Computed values

compound; case; functional; Cl–Cl distance at the saddle point, bond broken by the reaction [angstrom]; lower bound on the magnitude of the transition-state imaginary frequency [1/cm]
mono-H-terminated Si(100)-(2×1) (one H bonded to each dimer atom); "etch step Cl2(g) → Cl (on a further Si and a further Si) + Cl (on a further Si), with the surface's Si-Si parted (the first reaction of Cl2 near the Si-Si back bond of (*Si)SiCl3; once the site has reacted with 2 HCl), in-plane supercell area: 1.18 nm2"; r2SCAN+rVV10; 2.29; 94